DFT results

compound & space group & method & F$_{vib}$ including zero-point energy at 50 K [meV atom⁻¹] & F$_{vib}$ including zero-point energy at 100 K [meV atom⁻¹] & F$_{vib}$ including zero-point energy at 200 K [meV atom⁻¹] & F$_{vib}$ including zero-point energy at 298 K [meV atom⁻¹] & F$_{vib}$ including zero-point energy at 600 K [meV atom⁻¹] & F$_{vib}$ including zero-point energy at 1000 K [meV atom⁻¹] \\
\hline
rhombohedral Cu$_4$SnP$_{10}$ & R3m & r2SCAN meta-GGA & 49 & 47 & 33 & 11 & -96 & -296 \\
CuSbAs2 & I-42d & r²SCAN+rVV10 & 27 & 22 & 0.0 & -33 & -179 & -431 \\
tetragonal SrHg$_2$F$_8$ & I422 & r2SCAN meta-GGA & 39 & 35 & 16 & -12 & -140 & -369 \\
trigonal Sr$_3$Mg$_2$Cu$_2$As$_4$ & P$\bar{3}$m1 & r2SCAN meta-GGA & 28 & 24 & 3 & -29 & -169 & -415 \\
orthorhombic IrS$_2$ & Pnma & r2SCAN meta-GGA & 51 & 49 & 39 & 20 & -78 & -265 \\
Sr2CuO2F2 & I4/mmm & r2SCAN meta-GGA & 45 & 44 & 32 & 10 & -96 & -295 \\
orthorhombic MnO(SO$_4$) & Pnma & r²SCAN+U & 94 & 93 & 87 & 75 & 6 & -136 \\
YCr2Al20 & Fd-3m & r2SCAN meta-GGA & 44 & 42 & 30 & 9 & -97 & -297 \\